First-principles data

Task: estimate the rev-vdW-DF2 result for the band of the antisymmetric deformation of CH3 bonded to Si (6 modes per cell) at the reacting site after the step C-H* + SiMe3(NMe2) → C-SiMe3* + HNMe2 on diamond(111) with one C–H bond at each surface C atom (0.9 nm² surface cell) (remark: not checked against measurements; the product may have lower forms).
Answer: infrared intensity (per cell, field normal to the surface) 5.1 km/mol

Q: What does GGA-PBEsol give for the band of the Si-H stretch of SiH bonded to two Ge and Si (mixed with the Si-H stretch of SiH bonded to Ge and two Si; 2 modes per cell) on H-saturated Si0.5Ge0.5(100)-(2×1) with one H per dimerized surface atom (1.2 nm² surface cell) (remark: not checked against measurements; one random arrangement of the alloy)?
A: The infrared intensity (per cell, field normal to the surface) is 61 km/mol.

Task: estimate the rev-vdW-DF2 result for the band of the Ge-Si stretch of SiH3 bonded to Ge (one mode per cell) at the reacting site before the step SiH3* → SiH* + H2(g) (at two bonded surface atoms (Ge-SiH3 and Ge-H)) on Ge(110) surface with all other sites capped by H (1.4 nm² surface cell) (remark: not checked against measurements).
Answer: infrared intensity (per cell, field normal to the surface) 0.0 km/mol

Task: estimate the GGA-PBEsol result for the band of the Si-N stretch of NH2 bonded to Si (mixed with the motion of the slab's own bonds; 2 modes per cell) at the reacting site before the step N-H* + HfCp(NMe2)3 → N-Hf(C5H5)(NMe2)2* + HNMe2 on β-Si3N4(0001) with 6.0 NH2 and 6.0 NH per nm² (1.5 nm² cell) (remark: not checked against measurements).
Answer: infrared intensity (per cell, field normal to the surface) 36 km/mol

Q: What does r2SCAN+rVV10 give for the band of the antisymmetric C-H stretch of CH3 bonded to Ge (2 modes per cell) at the reacting site after the step SiH3CH3(g) → SiH3* + CH3* (at the two atoms of one dimer (bare Ge and bare Ge)) on otherwise hydrogen-saturated 2×1 silicon (001) surface (2.4 nm² surface cell) (remark: not checked against measurements; this method's intensities are noisy on Si and Ge, and weak ones by twofold or more; the product may have lower forms)?
A: The infrared intensity (per cell, field normal to the surface) is 0.1 km/mol.

Task: estimate the GGA-PBEsol result for the band of the bend of OH bonded to two Al (3 modes per cell) at the reacting site after the step O-H* + SiCl4 → O-SiCl3* + HCl on hydroxylated α-Al2O3(0001) (15.3 bridging OH/nm²) (1.4 nm² surface cell) (remark: not checked against measurements; the product may have lower forms; less sure, as it couples to atoms that were held).
Answer: infrared intensity (per cell, field normal to the surface) 39 km/mol

Q: What does GGA-PBEsol give for the band of the torsion of OH bonded to Si (one mode per cell) at the reacting site after the step O-H* + HfCl4 → O-HfCl3* + HCl on α-cristobalite SiO2(101) surface with 4.9 single silanol groups per nm² (1.6 nm² surface cell) (remark: not checked against measurements; the product may have lower forms; rough, from few k-points)?
A: The infrared intensity (per cell, summed over both in-plane directions) is 110 km/mol.

Q: What does rev-vdW-DF2 give for the band of the bend of OH bonded to two Hf (the higher in wavenumber of 2 such; one mode per cell) at the reacting site before the step O-H* + ZnEt2 → O-ZnEt* + C2H6 on hydroxylated monoclinic HfO2(-111), with 2.3 terminal OH and 2.3 bridging OH per nm² (1.3 nm² cell) (remark: not checked against measurements)?
A: The infrared intensity (per cell, field normal to the surface) is 0.2 km/mol.

Task: estimate the GGA-PBEsol result for the band of the umbrella of CH3 bonded to Si (3 modes per cell) at the reacting site after the step O-H* + SiMe3(NMe2) → O-SiMe3* + HNMe2 on (111)-oriented bixbyite In2O3 with a hydroxylated surface (bridging OH: 3.4 nm⁻²) (1.8 nm² surface cell) (remark: not checked against measurements; the product may have lower forms; rough, from few k-points).
Answer: infrared intensity (per cell, summed over both in-plane directions) 100 km/mol

Q: What does rev-vdW-DF2 give for the band of the bend of NH bonded to three Ga (2 modes per cell) at the reacting site after the step H2O(g) → OH* + H* (at two bonded surface atoms (bare Ga and bare N)) on clean GaN(10-10) (1.3 nm² surface cell) (remark: not checked against measurements; the product may have lower forms)?
A: The infrared intensity (per cell, field normal to the surface) is 15 km/mol.

Q: What does rev-vdW-DF2 give for the band of the N-H stretch of hydrogen-bonded NH bonded to three Al (one mode per cell) at the reacting site after the step N-H* + SiMe3(NMe2) → N-SiMe3* + HNMe2 on AlN(10-10), with one NH2 on each top Al and one H on each top N (0.9 nm² cell) (remark: not checked against measurements; the product may have lower forms)?
A: The infrared intensity (per cell, field normal to the surface) is 26 km/mol.

Task: estimate the r2SCAN+rVV10 result for the band of the antisymmetric Si-Cl stretch of Cl bonded to Si (one mode per cell) at the reacting site after the step SiH2Cl2(g) → SiHCl2* + H* (at the two atoms of one dimer (bare Si and bare Si)) on clean Si0.75Ge0.25(001)-2×1 (2.4 nm² surface cell) (remark: not checked against measurements; this method's intensities are noisy on Si and Ge, and weak ones by twofold or more; the product may have lower forms).
Answer: infrared intensity (per cell, field normal to the surface) 0.4 km/mol

Q: What does GGA-PBEsol give for the band of the antisymmetric Si-C stretch of CH3 bonded to Si (mixed with the rock of CH3 bonded to Si; one mode per cell) at the reacting site after the step O-H* + SiMe3(NMe2) → O-SiMe3* + HNMe2 on hydroxylated MgO(111), with 13.1 bridging OH per nm² (0.9 nm² surface cell) (remark: not checked against measurements; the product may have lower forms)?
A: The infrared intensity (per cell, field normal to the surface) is 0.0 km/mol.

Task: estimate the r2SCAN+rVV10 result for the band of the antisymmetric C-H stretch of CH2 bonded to C and S (mixed with the antisymmetric C-H stretch of CH3 bonded to C; one mode per cell) at the reacting site after the step EtSH → SEt* + H* (EtSH dissociates at a bond to H) on Co(0001) (clean) (0.8 nm² surface cell) (remark: not checked against measurements; the product may have lower forms).
Answer: infrared intensity (per cell, field normal to the surface) 1.1 km/mol

Task: estimate the GGA-PBEsol result for the band of the O-H stretch of weakly hydrogen-bonded OH bonded to Ga (one mode per cell) on amorphous InGaZnO4 with 6.9 OH/nm² (1.2 nm² surface cell) (remark: not checked against measurements; one small patch, and a learned potential made the glass).
Answer: infrared intensity (per cell, field normal to the surface) 0.0 km/mol

Q: What does r2SCAN+rVV10 give for the band of the O-H stretch of OH bonded to Si (the lower in wavenumber of 2 such; one mode per cell) on amorphous Si2N2O with 1.7 NH2, 3.4 OH and 3.4 NH per nm² (1.2 nm² cell) (remark: not checked against measurements; one small patch, and a learned potential made the glass)?
A: The infrared intensity (per cell, field normal to the surface) is 15 km/mol.

Task: estimate the r2SCAN+rVV10 result for the band of the bend of AsH bonded to three Al (the higher in wavenumber of 2 such; one mode per cell) at the reacting site after the step AsH2C(CH3)3(g) → AsHC(CH3)3* + H* (at two bonded surface atoms (bare Al and bare As)) on clean AlAs(110) (1.4 nm² surface cell) (remark: not checked against measurements; the product may have lower forms).
Answer: infrared intensity (per cell, field normal to the surface) 0.0 km/mol

Task: estimate the GGA-PBEsol result for the band of the bend of CH bonded to two C (mixed with the skeletal bend at C bonded to two C and N; the 8th highest in wavenumber of 8 such; one mode per cell) at the reacting site after the step aniline → NHPh* + H* (aniline dissociates at a bond to H) on Cu(111) (clean) (0.9 nm² surface cell) (remark: not checked against measurements; the product may have lower forms).
Answer: infrared intensity (per cell, field normal to the surface) 37 km/mol